We ran DFT (PBEsol) on VZnAgS2O2 (C2) and found that its volume is 18.6 Å³ per atom. We ran DFT (PBEsol) on ordered Sn0.4Ge0.6S0.4Se0.6 (R3m) (remark: doubtful: it relaxed to a cell whose proportions differ from the given one's by over 8%) and found that its volume is 22.5 Å³ per atom.